Simulation summary

crystal  space group  case  functional  nearest-neighbor distance of Nb at the dislocation core [angstrom]  Löwdin atomic charge of Nb at the dislocation core [e]  separation between the most favourable binding site and the centre of the dislocation core [angstrom]  Voronoi excess volume of its most favourable core site before segregation [%]
Ta  Im-3m  Nb on Ta's site at the 1/2⟨111⟩ 71° mixed dislocation, b = 1/2⟨111⟩, ξ ∥ ⟨111⟩, (110) glide plane, defect repeated periodically every 8.5 Å along the line  PBEsol  2.57  0.04  3.7  -1.4